Computed values

HfO<sub>2</sub> [Pca2<sub>1</sub>], N–Ti complex (N<sub>O</sub>–Ti<sub>Hf</sub>), charge 0, spin 1/2, on the O site with 3 Hf at a mean 2.10 Å, about C1 symmetry, nucleus: Hf with 6 O at 2.02 to 2.26 Å and 1 N at 2.26 Å, 2.26 Å from the atom with the most spin by r²SCAN on HSE06 geometries (remark: hardly checked against measurements for such a metal; this charge is never the stable one; the electron may be partly the host's own; the isotropic part lacks core polarization) -> isotropic component of the ¹⁷⁷Hf hyperfine tensor -16.5 MHz, ¹⁷⁷Hf anisotropic hyperfine parameter b (A∥ = a + 2b) -0.55 MHz